DFT results

compound, symmetry, case, functional, remark, result
the reaction MoH2Cp2* → MoH2(cyclo[CCHCHCHCH])(Cp)* + H* on Mo(110) precovered with 11.4 NH per nm², -, 1.75 nm² cell, rev-vdW-DF2, "the layer rearranges into a higher form than its reference, and a lower one may exist; the barrier may be too low, as DFT didn't follow the whole path", C-H bond length in the transition state (breaking bond) 1.63 Å; magnitude of the imaginary frequency at the transition state in the rigid-slab approximation 262 1/cm; total net Bader charge of the adsorbed species in the TS geometry -1.06 e; ΔE_ZPE‡ for the forward reaction -0.25 eV
oxygen vacancy in amorphous In–Zn–O (In:Zn = 1:1), -, "site-averaged (3 sites), O site coordinated by 2 In + 2 Zn", hybrid DFT (HSE06), "a learned potential made the glass; not checked against measurements; the RPA puts such levels lower in energy; leaves out sites that trap nothing; some of its traps are shallow in r2SCAN, and may ionise in a larger cell", "depth of the +2/0 charge-transition level below the conduction-band minimum, same site for both charge states -0.32 eV"
cyclo[C(CH3)CH2CH2CH2CH] adsorbed on Si-terminated ZrSi2(021) (axes c < a < b), -, -, r2SCAN+rVV10//rev-vdW-DF2, the same calculation in rev-vdW-DF2 missed its lab check on binding energies, "harmonic ΔG_ads at 200 °C, 10 Pa 0.13 eV; harmonic ΔG_ads at 300 °C, 10 Pa 0.42 eV; harmonic ΔG_ads at 400 °C, 10 Pa 0.69 eV"
N(CH3)2 adsorbate on Ni-terminated δ-Ni2Si(100) (lattice axes b < a < c), -, -, rev-vdW-DF2, this method missed its lab check, "ΔEf (vs. CH4(g), NH3(g), H2(g)) 0.96 eV"
freestanding (101)-oriented rutile SnO2 (P42/mnm) film 6 cation layers thick, -, clean film held at +2% biaxial lattice strain, r2SCAN+rVV10, not checked against measurements; the k-mesh can miss a band edge, bulk-referenced electron affinity (average of the two surfaces) 6.11 eV
"Zr–I pair (neutral atoms, isolated)", -, "lowest state found, φ defined by V(r) = (Z_1Z_2e²/4πε_0r)φ(r)", scalar-relativistic r2SCAN, not checked against measurements, φ(r = 0.35 Å) 0.0952; φ(r = 0.4 Å) 0.0746; φ(r = 0.45 Å) 0.0601; φ(r = 0.5 Å) 0.0497; φ(r = 0.6 Å) 0.0345; φ(r = 0.7 Å) 0.0236
CH3CH2CH2C on Rh(111), -, -, optB88-vdW//rev-vdW-DF2, the same calculation in rev-vdW-DF2 missed its lab check, ΔEf [CH4(g)/H2(g) reference] 1.95 eV
NbAs, I4_1md, "freestanding (001) thin film (t = 2.36 nm), asymmetric slab of 16 atomic layers, Nb-terminated top surface, T = 300 K, transport along the lower-conductivity in-plane <100> direction", RPBE on rescaled r2SCAN geometries, not checked against measurements, "width-normalized ballistic conductance 6.72 G₀/nm; G_ballistic/A 0.219 ×10¹⁵ S/m²; ratio of ballistic conductance per cross-sectional area to that of the bulk 4.10; conductivity ratio σ/σ_bulk assuming equal, constant relaxation times 2.91; majority-spin fraction of the ballistic conductance 49 %"
"Ag–Ba pair (neutral atoms, isolated)", -, "spin treatment: unrestricted, state: lowest found", scalar-relativistic r2SCAN, -, number of spin-up minus spin-down electrons with the atoms 1.5 Å apart 1; number of spin-up minus spin-down electrons with the atoms 1.6 Å apart 1; number of spin-up minus spin-down electrons with the atoms 1.8 Å apart 1; number of spin-up minus spin-down electrons with the atoms 2 Å apart 1; number of spin-up minus spin-down electrons with the atoms 2.2 Å apart 1; number of spin-up minus spin-down electrons with the atoms 2.4 Å apart 1
zinc-blende GaAs, -, "Ni_Ga, defect density 1e20 cm-3, -1 charge state, 2 unpaired spins, electron-phonon scattering not included", r2SCAN + T-matrix and Boltzmann transport, this method missed its lab check on dopants that give free carriers; the defect's scattering is probably a little low; leaves out scattering by the defect's spin or reorientation, phononic thermal conductivity kph at 200 K 29.1 W/mK; phononic thermal conductivity kph at 400 K 17.1 W/mK; phononic thermal conductivity kph at 600 K 12.0 W/mK
H at an interstitial site in amorphous In-Ga-Zn oxide (In:Ga:Zn = 2:3:1 at. ratio), -, "q = -1, H–Ga = 1.59 Å, H–In = 2.16 Å, nearest O at 2.45 Å from H", DFT (r2SCAN), a learned potential made the glass; this method's wavenumbers just missed their lab check, highest-frequency H vibrational mode (harmonic) 1816 1/cm; QTAIM charge of H -0.44 e
gas-phase reaction GaBr3(OMe2) → GaBr3 + Me2O, -, -, ωB97M-V//PBE0-D3(BJ), this method missed its lab check, "bond dissociation enthalpy, ΔH_298 94.4 kJ mol⁻¹; ΔGr at 298 K and 1 bar 49 kJ mol⁻¹; ΔGr at 500 K and 1 bar 16 kJ mol⁻¹; ΔGr at 700 K and 1 bar -16 kJ mol⁻¹"
gaseous NbF2, -, name: niobium difluoride, ωB97M-V without VV10//ωB97X-D3(BJ), not checked against measurements, average static electronic dipole polarizability 7.82 Å³
gas-phase dissociative ionization e⁻ + InMe3(py) → InMe2(py) + CH3⁺ + 2 e⁻, -, py: pyridine, B2GP-PLYP-D3(BJ)//ωB97X-D3(BJ), not checked against measurements, 0 K thermochemical threshold energy 12.55 eV
P replacing Al at the (112)[1-10] STGB in θ-CuAl2, -, "solute swapped for an Al atom 2.3 Å from the plane of the boundary, one per 0.83 nm² of boundary area", DFT (r2SCAN), not checked against measurements, E_seg vs. substitutional solute in bulk CuAl2 (E_seg < 0: segregation favored) -0.03 eV
"(NH2 + H)/Si(100)-(2×1) (one pair per dimer, all NH2 on one side of the row)", -, "surface Si atom (bonded to H and 2 Si, and to O of the adsorbate; 1.6 Å below the adsorbate-free surface's top heavy atom) beside reacted H2O2 (split into H2O (with no bond to the surface) and O (on Si)), coverage = 0.85/nm2", HSE06 ΔSCF on r2SCAN+rVV10 geometries, other products may be lower, Si 2p3/2 XPS binding energy referred to the vacuum level of the surface before adsorption and calibrated to a single measured peak 104.64 eV; Si 2p3/2 relative binding energy (substrate line set to zero) 1.28 eV
perovskite SrTiO3 with 1 La for Sr and 1 Al for Ti in 8 formula units, -, "one quasi-random cell, stress-free, space group P1, pseudocubic axes a ≤ b ≤ c", DFT (LDA), not checked against measurements, a-axis length 3.837 Å; lattice parameter b 3.843 Å; unit cell parameter c 3.843 Å; cell volume per formula unit 56.66 Å³; mean octahedron–anion–octahedron bond angle 169.4 degrees; maximum angular distortion of the unit cell from 90° 0.2 degrees
diamond-cubic Ge, Fd-3m, "Ti on Ge's site, neutral", DFT-PBEsol, "from a small supercell, whose images affect the defect strongly", Ti–Ge interatomic distance (4 closest Ge neighbours) 2.51 Å
free-standing (011) slab of monoclinic (P21/c) HfO2 with 8 cation layers, -, clean film held at -1.5% biaxial lattice strain, r2SCAN+rVV10, not checked against measurements, "bulk stress σxx at the same strain (x along the 5.01 Å in-plane cell edge, tension positive) -5.03 GPa; in-plane normal stress of the equally strained bulk transverse to the 5.01 Å lattice vector (positive in tension) -5.71 GPa; magnitude of the in-plane shear stress along the 5.01 Å cell edge in the bulk crystal at the same strain 0.78 GPa; in-plane surface stress τ in the direction of the 5.01 Å cell vector (positive in tension) 0.03 N/m; τ⊥ (surface stress normal to the 5.01 Å cell edge, tension positive) 5.28 N/m; absolute shear surface stress along the 5.01 Å lattice vector 0.94 N/m"
amorphous In-Ga oxide (In:Ga = 1:1), -, "O atom (bonded to 3 In and 1 Ga; 3.95 Å from the defect) at interstitial H (charge -1; as H on metal; nearest metals Ga at 1.7 Å, In at 2.0 Å, Ga at 3.3 Å, In at 3.3 Å and In at 3.4 Å)", LAK on r2SCAN geometries, such values missed their lab check; a learned potential made the glass; usually not the lowest form at this charge, ¹⁷O C_Q -2.99 MHz
clean tungsten (110) surface, -, "reaction [C5H7O2]* + HfCpCl3 → Cl* + [C5H7O2]Hf(C5H5)Cl2* (HfCpCl3 = trichloro(cyclopentadienyl)hafnium) at a full inhibitor layer of acetylacetone (enol) (bound by Hacac → C5H7O2* + ½ H2; 2.7 per nm²), cell footprint 1.48 nm²", r2SCAN+rVV10, "not checked against measurements; from a constrained structure, not a true saddle", energy of the transition state with respect to the separated reactants 1.28 eV; activation energy from the adsorbed state 1.85 eV
"single Ar atom on free-standing nanoporous graphene (one hexagon of six C atoms removed, 6 pore-edge atoms substituted by O)", -, permeation TS, r2SCAN+rVV10, -, energy cost of deforming the sheet 0.01 eV; net spin moment 0.00 μB
a free-standing (112) film of 8 cation layers cut from tetragonal (P42/nmc) ZrO2, -, "indexed on a 3.6 × 3.6 × 5.2 Å cell, with 1 × (O replaced by 2 F) on each face per 37 Å² cell", r2SCAN on r2SCAN+rVV10 geometries, not checked against measurements; it may have no barrier to the lower form; only metastable, "surface energy σ (mean of both faces, relative to the crystal and free HF and H2O at 0 K) 0.31 J/m²; energy measured from bulk monoclinic (P21/c) and reservoirs of free HF and H2O at 0 K 168.3 meV per cation; E(products) − E(reactants) per O replaced by 2 F when the clean slab reacts with HF and liberates H2O -3.243 eV; absolute electrostatic potential energy difference between the vacuum regions on either side of the slab 0.01 eV"
low-density amorphous InGaZnO4 (5.24 g/cm³) containing one interstitial N2 molecule, -, "void-edge site that at charge 0 holds an end-on N2 molecule, distal N not bonded to a metal, proximal N 2.41 Å from Zn, Fermi energy at the conduction band bottom, N2 gas as reference", DFT (r2SCAN), a learned potential made the glass; not checked against measurements; without dispersion; one site in one model, formation energy in charge state 0 -0.19 eV